Simulation summary

compound & symmetry & system & theory & remark & ⟨κ$_{latt}$⟩ at 300 K (r2SCAN, plus dispersion for layers and chains) [W m-1 K-1] & lowest directional κ$_L$ at 300 K (r2SCAN, phonon BTE) [W m-1 K-1] & r2SCAN Boltzmann-transport lattice thermal conductivity anisotropy (highest/lowest direction) at 300 K \\
\hline
tetragonal technetium fluoride (TcF$_4$) & #139 & temperature: 300 & Boltzmann equation in r2SCAN+rVV10 & without scattering by spins & 7.50 & 2.89 & 3.38 \\